First-principles data

Task: estimate the mBJ result for K2NiSb2 in Cmcm.
Answer: computed band gap in mBJ 0.38 eV

Q: What does mBJ give for RbTaSe3 in #160?
A: The computed band gap in mBJ is 0.30 eV.

Task: estimate the mBJ result for TaO2I in #63.
Answer: computed band gap in mBJ 1.46 eV